Calculated properties

Compound  Case  Method  Total carbon spin population [electrons]  Total nitrogen spin population [electrons]  Total silicon spin population [electrons]  Total titanium spin population [electrons]
4H-silicon carbide  N_i–Ti_Si complex, 4H polytype, charge +2, spin 1/2, on the quasi-cubic site of Si, about Cs symmetry  DD-PBE0 on HSE06 geometries  0.34  0.49  0.17  0.00